Calculated properties

Calculations on the dication [Ga(C₆H₅N₃)(OH)(H₂O)₄]²⁺ in water (octahedral, singlet, ligand bound by 1 ring N, protonated at ring N; ligand, in any protonation state: benzotriazole) with ωB97M-V/SMD//B3LYP-D4 with no outer waters yield a Wiberg bond order of the Ga–N(ring) bond of 0.43, a Wiberg bond order of the Ga–hydroxide bond of 0.68, a minimum gallium–water Wiberg bond index of 0.34 and a largest Ga–water Wiberg bond order of 0.36.